Computed values

We ran LAK on ZrMoN2 [P-6m2] and found that its density of states within about 0.4 eV of the Fermi energy is 0.392 states/eV per atom.